Computed values

According to r2SCAN+rVV10, Sr₂PdAs₃ (Fmmm) has an imaginary dielectric function ε2 (interband only) at 3 eV of 11 and an imaginary dielectric function ε2 (interband only) at 5 eV of 7.3.
According to r²SCAN, CaAgAu₂Al₂ (P3̄m1) has an imaginary dielectric function ε2 (interband only) at 0.5 eV of 61, an imaginary dielectric function ε2 (interband only) at 0.75 eV of 46, an imaginary dielectric function ε2 (interband only) at 1 eV of 27, an imaginary dielectric function ε2 (interband only) at 1.25 eV of 20, an imaginary dielectric function ε2 (interband only) at 1.5 eV of 14 and an imaginary dielectric function ε2 (interband only) at 2 eV of 13.
At the r²SCAN level, CuAuAl2 (Pmm2) shows an imaginary dielectric function ε2 (interband only) at 0.5 eV of 52, an imaginary dielectric function ε2 (interband only) at 0.75 eV of 54, an imaginary dielectric function ε2 (interband only) at 1 eV of 52, an imaginary dielectric function ε2 (interband only) at 1.25 eV of 56, an imaginary dielectric function ε2 (interband only) at 1.5 eV of 40 and an imaginary dielectric function ε2 (interband only) at 2 eV of 25.
At the r²SCAN level, CaMgCu₂Ge₂ (P3̄m1) shows an imaginary dielectric function ε2 (interband only) at 0.5 eV of 36, an imaginary dielectric function ε2 (interband only) at 0.75 eV of 25, an imaginary dielectric function ε2 (interband only) at 1 eV of 18, an imaginary dielectric function ε2 (interband only) at 1.25 eV of 15, an imaginary dielectric function ε2 (interband only) at 1.5 eV of 14 and an imaginary dielectric function ε2 (interband only) at 2 eV of 6.2.
According to r²SCAN, FeCo₂GaN (P4/mmm) has an imaginary dielectric function ε2 (interband only) at 0.5 eV of 29, an imaginary dielectric function ε2 (interband only) at 0.75 eV of 29, an imaginary dielectric function ε2 (interband only) at 1 eV of 28, an imaginary dielectric function ε2 (interband only) at 1.25 eV of 28, an imaginary dielectric function ε2 (interband only) at 1.5 eV of 27 and an imaginary dielectric function ε2 (interband only) at 2 eV of 18.
At the r²SCAN level, Ba₂AgIn₃Ga₄ (P4̄m2) shows an imaginary dielectric function ε2 (interband only) at 3 eV of 16 and an imaginary dielectric function ε2 (interband only) at 5 eV of 5.1.
According to r²SCAN, SrAu6Al (R-3m) has an imaginary dielectric function ε2 (interband only) at 0.5 eV of 88, an imaginary dielectric function ε2 (interband only) at 0.75 eV of 45, an imaginary dielectric function ε2 (interband only) at 1 eV of 24, an imaginary dielectric function ε2 (interband only) at 1.25 eV of 22, an imaginary dielectric function ε2 (interband only) at 1.5 eV of 21 and an imaginary dielectric function ε2 (interband only) at 2 eV of 21.
According to r²SCAN, Y2Ru3Ge (R-3m) has an imaginary dielectric function ε2 (interband only) at 0.5 eV of 97, an imaginary dielectric function ε2 (interband only) at 0.75 eV of 79, an imaginary dielectric function ε2 (interband only) at 1 eV of 53, an imaginary dielectric function ε2 (interband only) at 1.25 eV of 42, an imaginary dielectric function ε2 (interband only) at 1.5 eV of 31 and an imaginary dielectric function ε2 (interband only) at 2 eV of 20.
According to r²SCAN, Hf₃Zn₂Al₃ (Cmcm) has an imaginary dielectric function ε2 (interband only) at 3 eV of 12 and an imaginary dielectric function ε2 (interband only) at 5 eV of 12.
At the r²SCAN level, NaHg₆In (Cmmm) shows an imaginary dielectric function ε2 (interband only) at 3 eV of 11 and an imaginary dielectric function ε2 (interband only) at 5 eV of 2.1.
At the r²SCAN level, BaAg₂Ga₃ (Cmcm) shows an imaginary dielectric function ε2 (interband only) at 3 eV of 14 and an imaginary dielectric function ε2 (interband only) at 5 eV of 4.5.
According to r2SCAN+rVV10, BaSrNiGa (R3m) has an imaginary dielectric function ε2 (interband only) at 3 eV of 4.8 and an imaginary dielectric function ε2 (interband only) at 5 eV of 2.4.
According to r²SCAN, CaNi6As4 (P-6m2) has an imaginary dielectric function ε2 (interband only) at 3 eV of 10 and an imaginary dielectric function ε2 (interband only) at 5 eV of 8.4.
At the r²SCAN level, ZrRuAl3 (Pm-3m) shows an imaginary dielectric function ε2 (interband only) at 0.5 eV of 57, an imaginary dielectric function ε2 (interband only) at 0.75 eV of 44, an imaginary dielectric function ε2 (interband only) at 1 eV of 34, an imaginary dielectric function ε2 (interband only) at 1.25 eV of 23, an imaginary dielectric function ε2 (interband only) at 1.5 eV of 23 and an imaginary dielectric function ε2 (interband only) at 2 eV of 20.
At the r²SCAN level, La₆SnBi (P4/mmm) shows an imaginary dielectric function ε2 (interband only) at 3 eV of 14 and an imaginary dielectric function ε2 (interband only) at 5 eV of 7.6.
At the r²SCAN level, Sc₃Rh₂PdSn₃ (P6̄2m) shows an imaginary dielectric function ε2 (interband only) at 3 eV of 18 and an imaginary dielectric function ε2 (interband only) at 5 eV of 9.7.
According to r²SCAN, Ni₂ZrGa (P6₃/mmc) has an imaginary dielectric function ε2 (interband only) at 0.5 eV of 21, an imaginary dielectric function ε2 (interband only) at 0.75 eV of 36, an imaginary dielectric function ε2 (interband only) at 1 eV of 21, an imaginary dielectric function ε2 (interband only) at 1.25 eV of 17, an imaginary dielectric function ε2 (interband only) at 1.5 eV of 16 and an imaginary dielectric function ε2 (interband only) at 2 eV of 12.
According to r²SCAN, Sr4Pt2Ag (R-3m) has an imaginary dielectric function ε2 (interband only) at 0.5 eV of 40, an imaginary dielectric function ε2 (interband only) at 0.75 eV of 34, an imaginary dielectric function ε2 (interband only) at 1 eV of 28, an imaginary dielectric function ε2 (interband only) at 1.25 eV of 21, an imaginary dielectric function ε2 (interband only) at 1.5 eV of 14 and an imaginary dielectric function ε2 (interband only) at 2 eV of 15.
At the r²SCAN level, Mg₂IrIn₃ (P6₃/mmc) shows an imaginary dielectric function ε2 (interband only) at 3 eV of 15 and an imaginary dielectric function ε2 (interband only) at 5 eV of 6.7.
According to r2SCAN+rVV10, AuGaTe2 (Ibam) has an imaginary dielectric function ε2 (interband only) at 3 eV of 12 and an imaginary dielectric function ε2 (interband only) at 5 eV of 10.
According to r²SCAN, Sc5Ru4Ga (P4/mmm) has an imaginary dielectric function ε2 (interband only) at 3 eV of 14 and an imaginary dielectric function ε2 (interband only) at 5 eV of 12.
At the r²SCAN level, MnPtSb (F-43m) shows an imaginary dielectric function ε2 (interband only) at 0.5 eV of 17, an imaginary dielectric function ε2 (interband only) at 0.75 eV of 25, an imaginary dielectric function ε2 (interband only) at 1 eV of 9.6, an imaginary dielectric function ε2 (interband only) at 1.25 eV of 4.6, an imaginary dielectric function ε2 (interband only) at 1.5 eV of 3.0 and an imaginary dielectric function ε2 (interband only) at 2 eV of 4.8.
At the r²SCAN level, CaPtP (I4₁md) shows an imaginary dielectric function ε2 (interband only) at 3 eV of 7.2 and an imaginary dielectric function ε2 (interband only) at 5 eV of 4.5.
At the r²SCAN level, Pd3Se8 (R-3) shows an imaginary dielectric function ε2 (interband only) at 3 eV of 10 and an imaginary dielectric function ε2 (interband only) at 5 eV of 5.1.
According to r²SCAN, Y2AgAu4Al3 (P-4m2) has an imaginary dielectric function ε2 (interband only) at 3 eV of 7.7 and an imaginary dielectric function ε2 (interband only) at 5 eV of 7.2.
According to r²SCAN, MnPd4Au3 (I4/mmm) has an imaginary dielectric function ε2 (interband only) at 3 eV of 12 and an imaginary dielectric function ε2 (interband only) at 5 eV of 4.9.
At the r²SCAN level, CaAg₂Zn₁₀ (Fmmm) shows an imaginary dielectric function ε2 (interband only) at 0.5 eV of 151, an imaginary dielectric function ε2 (interband only) at 0.75 eV of 81, an imaginary dielectric function ε2 (interband only) at 1 eV of 49, an imaginary dielectric function ε2 (interband only) at 1.25 eV of 32, an imaginary dielectric function ε2 (interband only) at 1.5 eV of 24 and an imaginary dielectric function ε2 (interband only) at 2 eV of 16.
At the r2SCAN+rVV10 level, AuRhTe₄ (P2/m) shows an imaginary dielectric function ε2 (interband only) at 3 eV of 16 and an imaginary dielectric function ε2 (interband only) at 5 eV of 6.3.
At the r²SCAN level, Hf₂PdPt₅ (Pbam) shows an imaginary dielectric function ε2 (interband only) at 3 eV of 30 and an imaginary dielectric function ε2 (interband only) at 5 eV of 9.7.
At the r²SCAN level, Mg₇Zn₂In₂ (C2/m) shows an imaginary dielectric function ε2 (interband only) at 0.5 eV of 188, an imaginary dielectric function ε2 (interband only) at 0.75 eV of 112, an imaginary dielectric function ε2 (interband only) at 1 eV of 82, an imaginary dielectric function ε2 (interband only) at 1.25 eV of 52, an imaginary dielectric function ε2 (interband only) at 1.5 eV of 37 and an imaginary dielectric function ε2 (interband only) at 2 eV of 18.
At the r²SCAN level, CaNi₂Si₂ (I4/mmm) shows an imaginary dielectric function ε2 (interband only) at 3 eV of 8.7 and an imaginary dielectric function ε2 (interband only) at 5 eV of 6.5.
At the r²SCAN level, Zr₃Ir₂ (P3̄m1) shows an imaginary dielectric function ε2 (interband only) at 0.5 eV of 39, an imaginary dielectric function ε2 (interband only) at 0.75 eV of 28, an imaginary dielectric function ε2 (interband only) at 1 eV of 25, an imaginary dielectric function ε2 (interband only) at 1.25 eV of 23, an imaginary dielectric function ε2 (interband only) at 1.5 eV of 21 and an imaginary dielectric function ε2 (interband only) at 2 eV of 17.